Computed values

compound, system, theory, remark, grafting energy per molecule from the vapour onto the ungrafted surface (favourable when negative) [eV], bare-substrate work function [eV]
bare Ta(110), "ordered monolayer of the phosphonic acid C11H23O3P (R-PO(OH)2 → RPO3H* + ½ H2, R = undec-10-enyl), 5.21 molecules per nm², 2 per cell", r²SCAN+rVV10 on rev-vdW-DF2 geometries, not checked against measurements, -3.89, 5.00